HSE predicts that SrBiMnFeO6 in R3 has a calculated bandgap of 2.45 eV.